Computed values

Task: estimate the DFT (r2SCAN) result for Ti5Ir4Ga in P4/mmm.
Answer: EFG tensor eigenvalue Vzz for Ga -1.53 ×10²¹ V/m², quadrupole asymmetry parameter for gallium 0.00, magnitude of the Ga quadrupole coupling constant 6.32 MHz and highest Ga NQR frequency 3.16 MHz

Task: estimate the DFT (r2SCAN) result for Ag2NiGeS4 in P1.
Answer: shear modulus 17.3 GPa, Young's modulus 47.6 GPa, Poisson ratio (ν) 0.38, theoretical density 4.74 g/cm3, bulk modulus B 64.2 GPa and universal elastic anisotropy index 1.2

Q: What does r²SCAN+U give for NdCrO4 in I41/amd?
A: The mean Bader atomic volume of neodymium is 15.8 Å3, the mean Bader atomic volume of chromium is 7.7 Å3 and the mean Bader atomic volume of oxygen is 15.6 Å3.

Q: What does DFT (r2SCAN) give for Y2Pd8As in P4/mmm?
A: The unscreened intraband plasma energy is 3.17 eV, the minimum Drude plasma frequency over polarization directions is 1.64 eV, the solar absorptance at zero transmittance is 47 %, the T_lum (film thickness 10 nm) is 21 %, the width of the hyperbolic region is 0.21 eV and the ⟨ε2^inter⟩ (800–2500 nm) is 23.